Relaxed structures from a DFT study of these cases:
- an N vacancy with added F near the interface of Si2N2O on Si(001)
- an N vacancy near the interface of Si2N2O on Si(001)

They can include metastable forms and reference structures, such as a clean host or a free molecule. Learned potentials proposed many of the starting structures, and made any amorphous part.

A periodic cell (FH8N49O25Si161, charge -2), relaxed in r2SCAN:
244
Lattice="11.5491 0 0 0 11.5491 0 -0.0578 0.2343 28.0609" pbc="T T T"
O 7.377 7.497 0.104
N 11.325 0.23 0.164
N 3.505 3.341 0.366
Si 9.492 3.907 0.72
Si 6.542 11.485 0.674
Si 1.377 0.339 0.894
Si 5.107 3.702 0.924
Si 5.907 7.637 0.863
Si 1.369 7.78 0.904
Si 9.702 0.098 0.984
Si 10.482 7.812 0.994
Si 2.078 4.029 1.148
Si 1.894 9.818 2.039
Si 5.814 1.811 2.107
Si 9.624 5.87 2.074
Si 5.962 9.649 2.099
Si 5.593 5.715 2.181
Si 9.522 2.062 2.252
Si 9.755 9.678 2.254
Si 1.667 2.091 2.414
Si 1.921 5.99 2.362
Si 7.646 5.819 3.445
Si 3.893 9.765 3.373
Si 3.802 1.922 3.484
Si 7.62 1.992 3.595
Si 11.472 5.781 3.595
Si 7.783 9.625 3.572
Si 0.089 9.757 3.618
Si 11.355 2.047 3.743
Si 3.827 5.935 3.683
Si 3.82 0.05 4.885
Si 3.824 3.888 4.869
Si 7.663 3.943 4.9
Si 7.675 7.709 4.913
Si 11.528 7.772 4.913
Si 3.857 7.904 4.906
Si 7.689 11.585 4.919
Si 11.502 0.082 5.018
Si 11.466 3.953 5.05
Si 1.916 0.077 6.3
Si 5.744 0.064 6.26
Si 9.569 0.052 6.344
Si 1.918 3.903 6.275
Si 5.731 3.943 6.252
Si 9.532 3.942 6.343
Si 1.916 7.793 6.268
Si 5.753 7.811 6.291
Si 9.6 7.758 6.291
Si 5.743 2.012 7.612
Si 1.924 5.84 7.613
Si 5.714 5.857 7.627
Si 1.907 2.004 7.658
Si 9.563 2.002 7.677
Si 9.578 5.856 7.684
Si 1.885 9.701 7.658
Si 5.741 9.722 7.662
Si 9.564 9.674 7.685
Si 3.83 2.028 9.003
Si 7.632 2.008 9.024
Si 11.514 2.008 9.007
Si -0.004 5.818 8.987
Si 3.805 5.83 9.017
Si 7.631 5.86 9.003
Si 3.812 9.716 9.027
Si 7.639 9.713 9.045
Si 11.516 9.693 9.027
Si -0.011 7.731 10.344
Si 3.814 0.126 10.373
Si 7.63 0.098 10.403
Si 11.513 0.094 10.372
Si -0.022 3.917 10.4
Si 3.793 3.918 10.419
Si 7.634 3.939 10.379
Si 3.803 7.76 10.351
Si 7.617 7.768 10.369
Si 9.587 7.732 11.648
Si 1.892 0.172 11.735
Si 9.569 3.914 11.725
Si 5.695 7.739 11.732
Si 1.9 7.763 11.728
Si 9.58 11.641 11.715
Si 5.706 0.119 11.774
Si 1.874 3.907 11.826
Si 5.725 3.923 11.766
Si 5.639 9.681 13.034
Si 9.606 9.654 12.967
Si 1.888 9.753 12.982
Si 9.612 2 13.105
Si 5.694 5.829 13.142
Si 9.548 5.853 13.06
Si 5.718 2.043 13.186
Si 1.9 5.871 13.152
Si 1.867 2.005 13.274
Si 7.638 9.551 14.223
Si -0.014 9.8 14.315
Si 11.456 5.964 14.412
Si 3.717 9.701 14.428
Si 7.711 1.952 14.486
Si 7.641 5.786 14.468
Si 11.437 2.025 14.635
Si 3.812 5.834 14.59
Si 3.823 2.023 14.655
Si 7.65 11.397 15.591
Si 7.544 7.751 15.746
Si -0.03 7.96 15.698
Si 11.506 4.11 15.829
Si 7.785 3.888 15.889
Si 3.62 7.823 15.853
Si 3.844 11.548 15.88
Si 11.412 11.528 15.901
Si 3.764 3.953 16.099
Si 1.846 0.696 16.907
Si 9.528 8.207 16.89
Si 5.844 10.709 16.903
Si 5.583 8.184 17.075
Si 9.373 11.136 17.146
Si 5.868 3.657 17.226
Si 9.703 4.414 17.302
Si 1.737 4.483 17.329
Si 1.688 7.715 17.291
O 9.297 1.004 18.021
N 1.591 6.074 18.045
N 9.091 9.601 18.015
N 6.085 2.195 18.277
H 10.018 3.346 18.273
F 2.951 9.9 18.323
Si 9.764 6.575 18.47
O 5.309 7.265 18.459
N 1.853 0.731 18.648
O 1.427 3.474 18.593
N 6.304 4.691 18.619
Si 6.149 0.5 18.746
N 8.269 7.176 19.116
Si 5.484 5.959 19.425
Si 1.843 9.243 19.397
Si 8.859 1.466 19.497
Si 1.726 2.211 19.537
Si 6.644 3.269 19.508
Si 8.326 8.879 19.455
N 4.875 11.243 19.648
Si 3.264 0.259 19.669
Si 1.11 6.456 19.681
N 11.017 6.974 19.669
O 0.238 9.541 19.763
N 7.507 0.489 19.892
H 7.905 6.706 19.939
N 3.373 1.996 20.038
N 8.245 3.026 19.983
N 4.099 5.103 20.004
O 6.846 9.395 19.954
N 2.206 7.783 20.318
O 10.132 1.194 20.467
Si 10.941 8.434 20.615
N 2.5 10.529 20.568
Si 4.121 3.374 20.688
Si 5.52 10.018 20.749
O 6.266 6.44 20.836
O 5.726 3.12 20.859
N 1.326 5.284 20.861
N 9.333 8.893 20.871
N 0.821 2.472 21.046
Si 3.001 5.469 21.251
N 4.76 8.585 21.447
Si 7.491 0.341 21.603
Si 10.838 2.08 21.632
Si 8.423 3.271 21.696
O 10.033 3.504 21.83
Si 3.102 8.109 21.797
Si 1.368 3.89 21.85
N 3.083 3.873 21.912
N 6.043 11.114 22.015
H 7.678 4.44 22.142
Si 5.939 7.446 22.095
O 0.018 8.258 22.129
Si 2.398 10.738 22.215
N 8.723 10.992 22.341
Si 8.747 9.306 22.425
N 8.032 1.777 22.511
N 3.081 6.568 22.54
N 7.248 8.44 22.697
O 3.59 11.689 22.705
O 1.07 11.398 22.84
N 2.602 9.239 22.972
Si 5.103 0.292 23.211
N 10.752 1.418 23.246
Si 9.136 0.72 23.417
N 5.168 2.004 23.387
H 6.054 2.49 23.375
N 0.828 4.254 23.493
N 5.407 6.394 23.482
H 6.913 8.742 23.614
Si 11.142 8.087 23.691
Si 0.826 1.06 23.887
O 7.967 6.063 23.876
N 10.566 6.508 23.915
N 9.772 9.135 23.885
N 2.216 2.103 23.98
Si 3.795 5.966 24.001
Si 3.891 2.596 24.302
N 3.518 4.302 24.468
Si 11.343 5.119 24.451
Si 6.546 5.955 24.619
Si 2.226 9.361 24.618
Si 1.914 3.652 24.689
Si 9.241 5.963 24.814
N 0.903 8.221 24.826
N 5.379 11.34 24.819
H 1.823 10.696 24.947
N 8.521 11.557 24.908
N 9.892 4.371 25.026
H 5.196 10.394 25.129
O 6.563 4.449 25.22
Si 9.224 10.027 25.254
N 3.219 6.768 25.43
O 0.579 0.707 25.46
O 3.489 9.285 25.717
O 6.459 7.081 25.803
N 0.65 5.572 25.921
Si 1.519 7.003 25.88
N 4.133 2.073 25.983
Si 5.412 0.958 26.068
N 6.861 1.939 26.146
O 8.092 9.179 26.079
O 8.954 6.697 26.24
N 9.792 1.738 26.319
O 10.418 10.486 26.275
Si 8.259 0.97 26.365
N 1.634 3.253 26.353
Si 9.766 3.436 26.443
Si 10.978 0.475 26.537
Si 6.877 3.607 26.595
Si 7.726 7.702 26.605
Si 3.567 7.946 26.647
Si 2.947 2.44 27.153
Si 0.794 4.435 27.272
N 8.37 3.879 27.36
N 2 7.706 27.391
O 5.45 11.642 27.461
O 5.784 4.224 27.576
H 10.019 8.205 27.646
N 10.788 3.971 27.704
O 4.733 8.03 27.729
O 2.408 1.02 27.796
N 8.144 0.281 28.004

A periodic cell (FH8N49O25Si161, charge -1, net moment 1 μB), relaxed in r2SCAN:
244
Lattice="11.5491 0 0 0 11.5491 0 -0.0578 0.2343 28.0609" pbc="T T T"
O 7.379 7.493 0.105
N 11.325 0.228 0.167
N 3.506 3.341 0.369
Si 9.493 3.906 0.715
Si 6.543 11.482 0.673
Si 1.378 0.339 0.895
Si 5.109 3.703 0.922
Si 5.91 7.635 0.862
Si 1.37 7.778 0.904
Si 9.702 0.097 0.984
Si 10.481 7.812 0.993
Si 2.076 4.029 1.146
Si 1.895 9.816 2.04
Si 5.814 1.811 2.106
Si 9.623 5.87 2.073
Si 5.964 9.647 2.099
Si 5.592 5.715 2.182
Si 9.521 2.062 2.251
Si 9.756 9.677 2.254
Si 1.665 2.092 2.414
Si 1.92 5.989 2.364
Si 7.646 5.818 3.446
Si 3.894 9.764 3.373
Si 3.802 1.922 3.484
Si 7.62 1.992 3.594
Si 11.47 5.781 3.596
Si 7.784 9.624 3.572
Si 0.09 9.757 3.618
Si 11.353 2.05 3.745
Si 3.826 5.935 3.683
Si 3.819 0.05 4.883
Si 3.824 3.888 4.867
Si 7.663 3.943 4.899
Si 7.675 7.709 4.91
Si 11.526 7.774 4.912
Si 3.856 7.904 4.906
Si 7.689 11.586 4.915
Si 11.5 0.083 5.016
Si 11.464 3.955 5.051
Si 5.731 3.945 6.25
Si 1.915 0.079 6.297
Si 5.743 0.066 6.256
Si 9.566 0.054 6.341
Si 1.917 3.904 6.272
Si 9.529 3.945 6.343
Si 1.914 7.794 6.266
Si 5.754 7.812 6.289
Si 9.597 7.76 6.291
Si 5.742 2.014 7.609
Si 1.924 5.841 7.61
Si 5.714 5.858 7.628
Si 1.906 2.005 7.653
Si 9.561 2.003 7.674
Si 9.574 5.858 7.686
Si 1.883 9.704 7.655
Si 5.742 9.726 7.661
Si 9.561 9.679 7.686
Si 3.829 2.031 8.997
Si 7.63 2.011 9.02
Si 11.512 2.01 9.001
Si -0.005 5.818 8.983
Si 3.804 5.834 9.013
Si 7.629 5.864 9.011
Si 3.81 9.719 9.022
Si 7.636 9.72 9.049
Si 11.514 9.695 9.023
Si -0.014 7.733 10.337
Si 3.802 7.764 10.345
Si 3.814 0.13 10.367
Si 7.629 0.107 10.405
Si 11.51 0.097 10.365
Si 3.793 3.921 10.412
Si 7.63 3.938 10.379
Si 11.523 3.917 10.394
Si 7.615 7.776 10.373
Si 9.588 7.738 11.648
Si 1.891 0.171 11.726
Si 9.567 3.92 11.725
Si 5.689 7.743 11.734
Si 1.897 7.766 11.717
Si 9.582 11.644 11.717
Si 5.7 0.122 11.779
Si 1.872 3.917 11.815
Si 5.718 3.927 11.769
Si 5.64 9.684 13.037
Si 9.606 9.658 12.973
Si 1.886 9.756 12.973
Si 9.6 2.003 13.107
Si 5.692 5.834 13.143
Si 1.896 5.877 13.142
Si 9.54 5.86 13.057
Si 5.722 2.047 13.193
Si 1.865 2.01 13.252
Si 7.637 9.548 14.226
Si -0.008 9.802 14.313
Si 11.452 5.981 14.398
Si 3.709 9.695 14.419
Si 7.708 1.956 14.499
Si 7.638 5.789 14.47
Si 3.818 2.036 14.638
Si 11.434 2.049 14.611
Si 3.805 5.842 14.577
Si 7.639 11.393 15.593
Si 11.516 7.965 15.699
Si 11.497 4.137 15.819
Si 7.545 7.751 15.752
Si 7.786 3.894 15.893
Si 3.615 7.822 15.851
Si 3.854 11.552 15.862
Si 11.379 11.552 15.882
Si 3.774 3.971 16.093
Si 9.526 8.21 16.894
Si 5.839 10.71 16.917
Si 1.833 0.478 16.956
Si 5.579 8.178 17.075
Si 5.873 3.661 17.233
Si 9.355 11.14 17.158
Si 9.702 4.419 17.307
Si 1.732 4.487 17.324
Si 1.686 7.712 17.292
O 9.29 1.011 18.02
N 1.591 6.069 18.043
N 9.09 9.604 18.017
N 6.088 2.197 18.277
H 10.028 3.343 18.265
F 2.957 9.882 18.325
O 1.413 3.435 18.548
Si 9.767 6.578 18.475
O 5.307 7.264 18.458
N 6.306 4.693 18.621
N 1.857 0.705 18.656
Si 6.15 0.505 18.757
N 8.27 7.177 19.114
Si 5.484 5.96 19.429
Si 1.847 9.241 19.415
Si 8.859 1.469 19.503
Si 1.718 2.201 19.527
Si 6.648 3.271 19.512
Si 8.328 8.878 19.462
Si 3.277 0.259 19.694
Si 1.113 6.452 19.685
N 11.021 6.974 19.669
N 4.881 11.242 19.656
O 0.241 9.539 19.764
N 7.508 0.49 19.895
H 7.903 6.705 19.935
O 6.846 9.395 19.949
N 3.369 1.998 20.019
N 8.249 3.029 19.984
N 4.1 5.1 20.002
N 2.209 7.778 20.32
O 10.136 1.189 20.462
Si 10.944 8.432 20.621
N 2.504 10.524 20.574
Si 4.122 3.372 20.684
O 6.269 6.439 20.835
Si 5.527 10.012 20.759
O 5.724 3.112 20.856
N 1.33 5.27 20.851
N 9.335 8.89 20.874
N 0.822 2.465 21.034
Si 3.002 5.461 21.254
N 4.763 8.579 21.448
Si 7.495 0.339 21.609
Si 10.84 2.072 21.632
Si 8.429 3.271 21.701
O 10.04 3.5 21.825
Si 1.369 3.879 21.849
Si 3.106 8.102 21.804
N 3.084 3.864 21.909
N 6.049 11.111 22.02
H 7.684 4.44 22.145
Si 5.942 7.441 22.1
O 0.023 8.256 22.131
Si 2.402 10.732 22.224
N 8.729 10.989 22.341
Si 8.75 9.304 22.431
N 8.038 1.776 22.511
N 3.08 6.56 22.541
N 7.249 8.441 22.697
O 3.596 11.69 22.692
O 1.074 11.394 22.842
N 2.61 9.234 22.978
Si 5.106 0.291 23.214
N 10.757 1.413 23.244
Si 9.141 0.717 23.42
N 5.17 2.003 23.387
H 6.059 2.486 23.392
N 0.828 4.246 23.487
N 5.408 6.391 23.483
H 6.911 8.747 23.612
Si 11.144 8.084 23.694
Si 0.829 1.056 23.891
O 7.967 6.062 23.876
N 10.567 6.504 23.911
N 9.774 9.132 23.887
N 2.218 2.099 23.979
Si 3.797 5.961 24.005
Si 3.893 2.594 24.306
Si 11.343 5.114 24.445
N 3.517 4.298 24.466
Si 6.548 5.952 24.62
Si 2.228 9.357 24.625
Si 1.913 3.649 24.69
Si 9.242 5.961 24.814
N 0.904 8.219 24.828
N 5.375 11.337 24.821
H 1.828 10.695 24.947
N 8.522 11.554 24.909
N 9.892 4.367 25.023
H 5.196 10.39 25.13
O 6.563 4.445 25.218
Si 9.225 10.024 25.258
N 3.221 6.766 25.43
O 0.581 0.702 25.462
O 3.488 9.283 25.725
O 6.459 7.076 25.805
N 0.654 5.564 25.913
Si 1.521 6.997 25.879
N 4.135 2.072 25.985
Si 5.411 0.954 26.071
N 6.86 1.935 26.148
O 8.092 9.176 26.08
O 8.956 6.695 26.24
N 9.793 1.735 26.319
O 10.418 10.483 26.279
Si 8.259 0.968 26.366
N 1.636 3.248 26.354
Si 9.767 3.433 26.441
Si 10.98 0.472 26.539
Si 6.877 3.605 26.594
Si 7.726 7.698 26.606
Si 3.568 7.941 26.65
Si 2.949 2.438 27.156
Si 0.794 4.432 27.268
N 8.371 3.877 27.359
N 2 7.698 27.392
O 5.448 11.638 27.463
O 5.786 4.225 27.575
H 10.021 8.204 27.644
N 10.789 3.971 27.703
O 4.732 8.025 27.734
O 2.411 1.019 27.801
N 8.144 0.28 28.006

A periodic cell (FH8N49O25Si161), relaxed in r2SCAN:
244
Lattice="11.5491 0 0 0 11.5491 0 -0.0578 0.2343 28.0609" pbc="T T T"
O 7.365 7.529 0.114
N 11.329 0.223 0.167
N 3.506 3.329 0.377
Si 9.497 3.899 0.725
Si 6.537 11.468 0.66
Si 1.386 0.323 0.891
Si 5.107 3.687 0.935
Si 5.909 7.622 0.9
Si 1.353 7.742 0.924
Si 9.699 0.083 0.974
Si 10.473 7.793 0.998
Si 2.077 4.012 1.156
Si 1.896 9.794 2.031
Si 5.816 1.79 2.104
Si 9.622 5.854 2.083
Si 5.957 9.643 2.104
Si 9.524 2.045 2.246
Si 5.605 5.691 2.2
Si 9.754 9.665 2.247
Si 1.671 2.07 2.416
Si 1.921 5.963 2.381
Si 3.891 9.747 3.374
Si 3.807 1.9 3.483
Si 7.653 5.791 3.456
Si 7.625 1.971 3.59
Si 11.47 5.755 3.602
Si 7.785 9.61 3.567
Si 0.091 9.736 3.608
Si 11.355 2.023 3.74
Si 3.833 5.912 3.691
Si 3.833 3.864 4.868
Si 7.672 3.915 4.901
Si 7.68 7.691 4.903
Si 11.529 7.751 4.904
Si 3.861 7.883 4.903
Si 3.823 11.58 4.883
Si 7.697 11.566 4.911
Si 11.506 0.058 5.01
Si 11.467 3.926 5.05
Si 5.741 3.919 6.25
Si 1.92 0.056 6.291
Si 1.923 3.878 6.265
Si 9.537 3.915 6.344
Si 9.602 7.734 6.282
Si 1.919 7.769 6.256
Si 5.761 7.785 6.281
Si 5.752 11.593 6.252
Si 9.574 11.577 6.335
Si 1.915 1.981 7.645
Si 5.758 1.99 7.608
Si 1.932 5.815 7.599
Si 5.728 5.833 7.625
Si 1.889 9.676 7.64
Si 5.75 9.697 7.645
Si 9.574 1.973 7.67
Si 9.582 5.833 7.679
Si 9.57 9.65 7.674
Si 3.84 2.005 8.986
Si 7.65 1.98 9.019
Si 11.525 1.982 8.993
Si 0.005 5.793 8.971
Si 3.815 5.808 9
Si 7.643 5.835 9.01
Si 3.818 9.687 9
Si 7.643 9.682 9.029
Si 11.523 9.664 9.006
Si 3.824 0.095 10.34
Si -0.001 7.706 10.324
Si 3.812 7.738 10.328
Si 11.521 11.612 10.344
Si -0.013 3.892 10.381
Si 3.81 3.896 10.397
Si 7.658 3.907 10.381
Si 7.632 7.751 10.368
Si 7.64 11.61 10.382
Si 9.608 7.716 11.641
Si 1.904 0.127 11.697
Si 9.598 3.9 11.736
Si 1.91 7.741 11.702
Si 5.699 7.713 11.715
Si 5.708 11.625 11.745
Si 9.593 11.589 11.69
Si 1.886 3.896 11.794
Si 5.736 3.889 11.755
Si 9.647 9.626 12.98
Si 1.9 9.724 12.964
Si 5.657 9.651 13.017
Si 9.585 1.941 13.068
Si 5.723 5.802 13.117
Si 1.91 5.855 13.126
Si 9.578 5.854 13.067
Si 1.873 1.972 13.198
Si 5.734 1.991 13.158
Si 7.659 9.536 14.192
Si 0.034 9.773 14.343
Si 11.493 5.989 14.42
Si 3.728 9.669 14.401
Si 7.706 1.918 14.477
Si 11.426 1.976 14.52
Si 3.833 5.78 14.534
Si 7.66 5.777 14.457
Si 3.827 1.982 14.573
Si 7.666 11.365 15.577
Si 11.402 4.033 15.684
Si 7.61 7.758 15.72
Si 3.761 7.762 15.804
Si 0.069 7.97 15.791
Si 3.854 11.533 15.844
Si 7.751 3.862 15.854
Si 11.408 11.556 15.889
Si 3.779 3.892 16.02
Si 9.574 8.231 16.886
Si 5.857 10.718 16.891
Si 1.651 4.239 17.11
Si 5.676 8.194 17.062
Si 1.856 11.478 17.145
Si 5.854 3.654 17.218
Si 9.657 4.371 17.233
Si 9.373 11.138 17.161
Si 1.908 7.458 17.276
F 1.987 9.908 17.607
N 1.448 5.811 17.742
O 9.291 1.023 17.997
N 9.135 9.6 18.043
H 10.001 3.34 18.231
N 6.079 2.205 18.27
O 1.317 3.309 18.419
Si 9.673 6.529 18.382
O 5.358 7.317 18.449
N 6.286 4.707 18.593
Si 6.165 0.512 18.73
N 1.923 0.677 18.671
N 2.021 7.781 19.011
N 8.213 7.168 19.054
Si 1.016 6.325 19.344
Si 5.521 6.01 19.415
Si 8.862 1.503 19.478
Si 1.71 2.191 19.488
Si 6.633 3.293 19.5
Si 8.334 8.853 19.463
N 10.928 6.838 19.583
N 4.874 11.227 19.613
Si 3.319 0.339 19.748
N 7.518 0.51 19.868
H 7.891 6.701 19.898
N 3.366 2.081 20.002
N 8.233 3.053 19.974
N 4.113 5.204 19.984
O 6.871 9.426 19.954
O 0.284 9.37 20.147
Si 1.888 9.04 20.196
O 10.15 1.24 20.429
Si 4.106 3.472 20.668
N 1.366 5.413 20.727
Si 10.866 8.182 20.703
N 2.578 10.6 20.66
O 5.7 3.175 20.839
O 6.301 6.478 20.832
Si 5.553 10.037 20.767
N 9.293 8.745 20.911
N 0.814 2.559 20.98
Si 3.006 5.586 21.222
N 4.804 8.619 21.482
Si 7.527 0.348 21.58
Si 10.847 2.128 21.606
Si 8.419 3.285 21.695
O 10.028 3.542 21.81
Si 1.35 3.995 21.779
N 3.059 3.985 21.876
Si 3.146 8.285 21.987
N 6.06 11.169 22
Si 5.971 7.461 22.114
H 7.658 4.437 22.158
O -0.001 7.952 22.176
Si 2.509 10.854 22.343
N 8.765 10.983 22.292
Si 8.759 9.297 22.443
N 8.063 1.773 22.487
N 3.053 6.665 22.538
O 3.652 0.372 22.622
N 7.254 8.469 22.742
O 1.137 11.441 22.912
Si 5.16 0.411 23.196
N 10.774 1.442 23.207
N 2.806 9.427 23.212
Si 9.167 0.713 23.391
N 5.212 2.118 23.413
N 0.816 4.324 23.427
H 6.087 2.611 23.525
N 5.405 6.407 23.468
H 6.88 8.814 23.628
Si 11.139 8.047 23.749
Si 0.835 1.142 23.9
O 7.955 6.056 23.905
N 9.822 9.159 23.865
N 2.212 2.19 23.965
Si 3.793 6.021 23.997
N 10.517 6.513 24.032
Si 3.885 2.659 24.315
Si 11.31 5.105 24.44
N 3.506 4.368 24.462
Si 6.526 5.972 24.635
Si 1.896 3.744 24.688
N 0.917 8.224 24.845
Si 2.197 9.445 24.795
N 5.365 11.388 24.785
Si 9.201 5.922 24.882
N 8.537 11.55 24.881
N 9.879 4.334 25.032
H 5.206 10.426 25.056
O 6.542 4.467 25.243
Si 9.259 10.03 25.246
H 1.659 10.72 25.151
N 3.243 6.841 25.418
O 0.569 0.804 25.465
O 6.434 7.12 25.798
N 0.716 5.513 25.863
Si 1.538 6.982 25.871
O 3.421 9.364 25.924
N 4.133 2.1 25.979
Si 5.405 0.977 26.064
N 6.864 1.941 26.135
O 8.146 9.154 26.064
N 9.782 1.725 26.329
N 1.647 3.249 26.349
O 8.893 6.63 26.311
O 10.459 10.497 26.251
Si 8.253 0.957 26.353
Si 10.987 0.49 26.542
Si 9.762 3.415 26.457
Si 6.876 3.607 26.607
Si 7.71 7.705 26.619
Si 3.546 7.947 26.715
Si 2.945 2.436 27.155
Si 0.804 4.416 27.273
N 8.37 3.863 27.374
N 1.977 7.624 27.417
O 5.446 11.642 27.442
O 5.786 4.217 27.592
H 10.031 8.174 27.642
N 10.791 3.977 27.7
O 2.413 1.01 27.791
O 4.709 7.97 27.794
N 8.138 0.259 27.989

A periodic cell (FH8N49O25Si161), relaxed in r2SCAN:
244
Lattice="11.5491 0 0 0 11.5491 0 -0.0578 0.2343 28.0609" pbc="T T T"
O 7.363 7.504 0.095
N 11.326 0.24 0.17
N 3.503 3.346 0.374
Si 9.495 3.916 0.722
Si 6.542 11.496 0.674
Si 1.381 0.345 0.891
Si 5.105 3.709 0.928
Si 5.896 7.644 0.855
Si 1.37 7.78 0.906
Si 9.701 0.099 0.981
Si 10.482 7.803 0.987
Si 2.075 4.03 1.155
Si 1.894 9.812 2.04
Si 5.815 1.812 2.108
Si 9.623 5.868 2.082
Si 5.961 9.647 2.095
Si 9.522 2.058 2.249
Si 5.588 5.719 2.18
Si 9.754 9.667 2.243
Si 1.669 2.086 2.418
Si 1.922 5.989 2.368
Si 7.642 5.801 3.445
Si 3.893 9.74 3.373
Si 3.805 1.901 3.484
Si 7.623 1.973 3.594
Si 11.472 5.763 3.599
Si 7.784 9.599 3.564
Si 0.085 9.733 3.614
Si 11.353 2.026 3.744
Si 3.827 5.917 3.688
Si 3.827 3.864 4.865
Si 7.664 3.919 4.896
Si 7.675 7.684 4.912
Si 11.524 7.748 4.919
Si 3.86 7.878 4.916
Si 3.817 11.571 4.877
Si 7.69 11.557 4.906
Si 11.498 0.054 5.012
Si 11.467 3.93 5.049
Si 5.734 3.906 6.248
Si 5.743 11.568 6.243
Si 1.92 3.865 6.268
Si 9.53 3.907 6.34
Si 9.594 7.718 6.3
Si 1.916 7.754 6.271
Si 5.76 7.769 6.3
Si 1.915 11.586 6.29
Si 9.565 11.562 6.335
Si 1.908 1.959 7.644
Si 5.739 1.961 7.589
Si 1.927 5.793 7.613
Si 5.723 5.806 7.64
Si 9.561 1.959 7.665
Si 9.57 5.806 7.697
Si 9.56 9.64 7.688
Si 1.885 9.664 7.655
Si 5.747 9.686 7.661
Si 7.622 1.941 8.997
Si 11.515 1.95 8.988
Si 3.833 1.968 8.983
Si -0.003 5.754 8.984
Si 3.809 5.772 9.017
Si 7.632 5.785 9.04
Si 11.516 9.645 9.02
Si 3.815 9.668 9.02
Si 7.637 9.669 9.054
Si -0.013 7.674 10.323
Si 3.809 7.707 10.337
Si 3.8 3.843 10.405
Si 7.614 3.824 10.393
Si 11.524 3.841 10.392
Si 7.619 7.719 10.373
Si 3.821 11.624 10.366
Si 7.635 11.609 10.407
Si 11.515 11.594 10.363
Si 9.597 7.671 11.64
Si 1.897 0.104 11.723
Si 9.565 3.776 11.718
Si 1.9 7.699 11.697
Si 5.693 7.679 11.731
Si 9.592 11.584 11.72
Si 1.883 3.815 11.803
Si 5.7 3.818 11.8
Si 5.705 11.617 11.78
Si 9.482 5.737 12.973
Si 5.665 9.629 13.02
Si 9.618 9.6 12.965
Si 1.892 9.682 12.957
Si 1.902 5.787 13.089
Si 5.697 5.754 13.127
Si 9.639 1.891 13.182
Si 1.878 1.921 13.273
Si 5.699 1.944 13.266
Si 11.405 5.76 14.244
Si 7.655 9.504 14.215
Si 0.007 9.738 14.306
Si 3.731 9.656 14.378
Si 7.718 1.892 14.531
Si 3.803 5.736 14.538
Si 7.639 5.719 14.459
Si 3.776 1.897 14.73
Si 11.504 1.893 14.704
Si 11.359 7.751 15.435
Si 7.677 11.332 15.605
Si 7.55 7.698 15.722
Si 11.512 4.045 15.817
Si 3.719 7.761 15.754
Si 7.808 3.848 15.904
Si 3.765 11.372 15.992
Si 11.505 11.364 16.04
Si 3.79 3.905 16.097
Si 1.639 7.383 16.807
Si 9.52 8.136 16.876
Si 5.86 10.685 16.912
Si 5.621 8.173 17.069
Si 5.893 3.661 17.238
Si 9.394 11.08 17.173
Si 9.732 4.378 17.319
Si 1.76 4.452 17.307
Si 1.866 11.132 17.53
F 1.042 8.534 17.825
O 9.332 0.965 18.022
N 1.627 6.08 17.96
N 9.115 9.535 18.017
N 6.102 2.207 18.287
H 10.072 3.297 18.267
Si 9.785 6.557 18.481
O 5.339 7.292 18.453
O 1.408 3.503 18.578
N 6.325 4.71 18.613
Si 6.196 0.514 18.736
N 2.022 0.856 18.668
N 8.285 7.134 19.131
Si 5.541 6.002 19.431
Si 8.902 1.479 19.492
Si 6.677 3.292 19.511
Si 8.328 8.841 19.473
Si 1.776 2.287 19.551
Si 1.152 6.585 19.617
N 11.05 7.06 19.622
Si 1.709 9.639 19.553
N 4.893 11.264 19.619
Si 3.373 0.442 19.775
N 7.541 0.508 19.883
O 6.853 9.417 19.925
N 8.279 3.042 19.964
N 4.144 5.181 20.005
H 7.971 6.674 19.981
O 0.12 9.709 19.96
N 3.432 2.133 20.089
N 2.167 8.014 20.192
O 10.185 1.238 20.457
N 2.548 10.726 20.635
Si 4.179 3.495 20.736
Si 10.908 8.448 20.673
N 1.376 5.393 20.782
O 6.295 6.507 20.84
Si 5.553 10.054 20.75
O 5.777 3.202 20.878
N 9.284 8.837 20.917
N 0.851 2.565 21.036
Si 3.031 5.553 21.233
N 4.757 8.645 21.42
Si 7.521 0.379 21.598
Si 10.871 2.139 21.63
Si 8.45 3.308 21.683
Si 3.086 8.214 21.735
O 10.058 3.559 21.806
Si 1.376 4.003 21.829
N 3.094 3.985 21.919
N 6.052 11.181 21.997
H 7.708 4.484 22.111
Si 5.926 7.498 22.103
O 0.018 8.23 22.152
Si 2.43 10.842 22.298
N 8.749 11.023 22.331
N 8.06 1.814 22.495
N 3.077 6.678 22.486
Si 8.724 9.335 22.456
N 7.202 8.519 22.723
O 3.627 0.216 22.787
O 1.081 11.487 22.857
N 2.59 9.304 22.956
Si 5.159 0.364 23.235
N 10.763 1.485 23.246
Si 9.158 0.757 23.415
N 5.188 2.08 23.39
H 6.066 2.579 23.43
N 0.839 4.348 23.468
N 5.389 6.434 23.46
H 6.83 8.864 23.61
Si 11.122 8.105 23.714
Si 0.828 1.143 23.91
O 7.945 6.087 23.856
N 10.536 6.536 23.93
N 9.764 9.163 23.891
N 2.214 2.186 23.97
Si 3.776 6.037 23.971
Si 3.892 2.655 24.309
N 3.522 4.372 24.461
Si 11.326 5.154 24.453
Si 6.527 5.996 24.61
Si 2.21 9.386 24.616
Si 1.917 3.736 24.687
Si 9.21 5.974 24.81
N 0.893 8.246 24.825
N 5.44 11.387 24.827
H 1.787 10.718 24.934
N 8.533 11.592 24.9
N 9.882 4.388 25.02
H 5.226 10.443 25.123
O 6.555 4.496 25.229
Si 9.227 10.06 25.263
N 3.204 6.83 25.399
O 0.59 0.761 25.472
O 3.474 9.335 25.715
O 6.438 7.142 25.772
N 0.654 5.591 25.914
Si 1.512 7.029 25.878
N 4.133 2.105 25.976
Si 5.421 0.999 26.081
N 6.867 1.977 26.149
O 8.1 9.212 26.092
O 8.917 6.705 26.234
N 9.795 1.763 26.327
N 1.644 3.292 26.346
O 10.433 10.516 26.267
Si 8.261 0.999 26.366
Si 9.765 3.46 26.445
Si 10.985 0.505 26.543
Si 6.878 3.645 26.6
Si 7.708 7.732 26.596
Si 3.558 7.988 26.638
Si 2.942 2.46 27.15
Si 0.795 4.456 27.276
N 8.372 3.907 27.365
N 1.998 7.723 27.388
O 5.439 11.679 27.468
O 5.78 4.245 27.583
H 10.026 8.177 27.635
N 10.79 3.994 27.704
O 4.723 8.051 27.722
O 2.4 1.038 27.785
N 8.141 0.294 27.999
